| Crystal | Symmetry | Case | Functional | ⁶⁹Ga quadrupolar coupling constant CQ [MHz] | net spin within the atom's Voronoi cell [electrons] |
|---|---|---|---|---|---|
| beta-Ga2O3 | - | gallium-site silicon next to gallium-site beryllium, charge +1, spin 1/2, on the Ga site with 4 O at a mean 1.84 Å and the Ga site with 4 O at a mean 1.84 Å, about Cs symmetry, nucleus: Ga with 4 O at 1.83 to 1.89 Å, 4.37 Å from the atom with the most spin | DD-PBE0 on HSE06 geometries | 20.2 | 0.000 |
| alpha-GaN | - | gallium-site beryllium next to gallium-site boron, charge 0, spin 1/2, about Cs symmetry, nucleus: Ga with 4 N at 1.92 to 2.01 Å, 2.01 Å from the atom with the most spin, mean of 2 alike | r2SCAN on HSE06 geometries | 19.2 | -0.008 |
| InGaZnO4 | P2/m | Li on Zn's site next to Zn on Ga's site, Ga and Zn ordered in rows, charge -1, spin 1/2, about C1 symmetry, nucleus: Ga with 4 O at 1.83 to 1.88 Å, 2.65 Å from the atom with the most spin | DD-PBE0 on HSE06 geometries | 13.0 | -0.002 |